Q: What does r2SCAN+U+rVV10 give for RbCoVCl6 [C2]?
A: The energy above hull is 32 meV/atom and the density is 2.75 g/cm³.